{"formula": "ZnCd3O4", "sg": "Pm-3m", "xc": "MACE-MPA-0 (machine-learned potential)", "remark": "doubtful: the cell and its end members may not have kept one structure", "energy of mixing from CdO and ZnO in the Fm-3m structure [meV/atom]": 66.47}